{"formula": "pristine Mo(110)", "case": "MoOCl4 adsorbed on a full inhibitor layer of aniline (bound by aniline → C6H6N* + ½ H2; 2.6 per nm²), 1.54 nm² of surface per supercell", "xc": "r2SCAN+rVV10", "remark": "the adsorbed precursor is ionized, so this holds only at about one per cell", "shortest distance from the molecule's Cl to an inhibitor's H [Å]": 2.27, "height of the precursor's Mo above the undisturbed layer's top heavy atom [Å]": 3.4, "net Bader charge of the adsorbed molecule [e]": -0.87}
{"formula": "detachment of the CCHCHCHCH ring from Ru(cyclo[CCHCHCHCH])(C2H5)(CO)2* on Ru(0001), with the ring and Ru(C2H5)(CO)2 both remaining adsorbed", "xc": "optB88-vdW//rev-vdW-DF2", "remark": "this method puts whole depositions too far uphill; a ligand is bound by another atom than usual", "reaction energy (each species adsorbed separately) [eV]": 0.59}
{"formula": "GeH4 adsorbed on Ge(100)-(2×1), with one Cl on each dimer atom", "case": "coverage 0.78 per nm², intact", "xc": "r2SCAN+rVV10", "net Bader charge on the adsorbate [e]": 0.01, "vacuum level shift on adsorption [eV]": 0.00}
{"formula": "reaction TaI5(g) + 7/3 [AlCl3]2(g) + 7 H2(g) → Al3Ta(s) + 5/3 AlI3(g) + 14 HCl(g)", "xc": "rev-vdW-DF2", "remark": "this method missed its lab check, putting depositions too far uphill", "electronic reaction energy [eV]": 14.54, "reaction free energy with each gas at 1 bar (200 °C) [eV]": 10.60, "reaction free energy with each gas at 1 bar (300 °C) [eV]": 9.80, "reaction free energy with each gas at 1 bar (400 °C) [eV]": 9.01}
{"formula": "Al2 Ti1", "sg": "Cmmm", "case": "aluminum-on-titanium antisite (AlTi), with lattice parameters ordered a < b", "xc": "RPBE + dilute-defect thermodynamics", "remark": "not checked against measurements", "effective formation energy at low temperature (stoichiometric crystal) [eV]": 1.05}
{"formula": "reaction Ni(iPr-amd)2(g) + SiH2Cl2(g) → NiSi(s) + 2 CH3CH(CH3)NCCH2(g) + 2 CH3CN(g) + C2H2(g) + 4 H2(g) + 2 HCl(g)", "case": "iPr-amd: N,N'-diisopropylacetamidinate", "xc": "ωB97M(2) with measured sublimation enthalpies and rev-vdW-DF2's formation energy of the solid", "remark": "the same calculation in ωB97M-V missed its lab check", "reaction enthalpy at 298 K [eV]": 8.12}
{"formula": "bare Rh(111) surface", "case": "O atom (bonded to C, and to Rh of the surface; accepting an H bond from O) of intact adsorbed hexafluoroacetylacetone (enol), adsorbed at a surface density of 1.01 × 10¹⁴ per cm²", "xc": "PBEsol ΔSCF on r2SCAN+rVV10 geometries", "remark": "not checked against measurements", "core-level O 1s binding-energy shift (relative to O bonded to C in gaseous Hhfac, after adding the adsorbate-free surface's work function) [eV]": -3.08}
{"formula": "hydroxylated α-Al2O3(0001), with 15.3 bridging OH per nm²", "case": "surface O atom (bonded to H and 2 Al, and to Hf of the adsorbate; donating 2 H bonds to O; 0.2 Å above the adsorbate-free surface's top heavy atom) beside intact adsorbed Hf(OEt)4, coverage 0.73 per nm²", "xc": "r2SCAN+rVV10", "bond length O-H [Å]": 0.98, "shortest bond length O-Al [Å]": 1.90, "longest bond length O-Al [Å]": 2.19, "bond length O-Hf (to the adsorbate) [Å]": 2.28, "shortest hydrogen-bond length from H to its acceptor (donated to O) [Å]": 1.95}
{"formula": "amorphous In-Ga oxide (In:Ga = 1:5)", "case": "O atom (neighbours Ga at 1.84 Å (which has 4 O), Ga at 1.93 Å (6 O), Ga at 1.93 Å (5 O); 3.26 Å from the defect) at an O vacancy (charge 0; the missing O was bonded to 1 In and 3 Ga; nearest metals Ga at 1.3 Å, In at 2.2 Å, Ga at 2.4 Å, Ga at 3.0 Å and In at 3.5 Å)", "xc": "r²SCAN", "remark": "not checked against measurements; a learned potential made the glass; with the core hole its sign may differ", "initial-state O 1s binding-energy shift (relative to its element's mean in the defect-free film) [eV]": 0.21, "initial-state O 1s binding-energy shift (relative to the same atom without the defect) [eV]": -0.45}
{"formula": "amorphous indium gallium zinc oxide with an atomic ratio of In:Ga:Zn = 4:1:1", "case": "In atom (bonded to 5 O and 1 H; to 5 O without the defect; 1.99 Å from the defect) at an O vacancy holding one H (charge -1; as H on metal; the missing O was bonded to 2 In and 1 Ga; nearest metals In at 1.7 Å, In at 1.8 Å, In at 2.1 Å, In at 3.0 Å and In at 3.6 Å)", "xc": "LAK on r2SCAN geometries", "remark": "such values missed their lab check, which had only other elements; a learned potential made the glass; it may ionize in a larger cell; metals trap two of the electrons, and in HSE06 such forms are almost never as stable as charge +1", "quadrupole coupling C_Q of ¹¹⁵In [MHz]": -138}
{"formula": "gas-phase electron-impact dissociative ionization e + BBr2(SH) → BBr2⁺ + SH + 2e", "xc": "CCSD(T)//ωB97X-D3(BJ)", "remark": "not checked against measurements", "thermochemical threshold energy at 0 K [eV]": 11.55}
{"formula": "H-terminated Si(111) with one H per top-layer Si atom", "case": "etch step (*Si)SiCl3 + HCl(g) → *SiH + SiCl4(g) (HCl breaking the last Si-Si back bond; once the site has reacted with 2 HCl), periodic surface cell, 1.15 nm² in area", "xc": "RPBE//r2SCAN+rVV10", "remark": "not checked against measurements; other bonds change too; the product probably lies well above its usual form", "reaction energy (from the separated reactants to the separated products) [eV]": -1.23}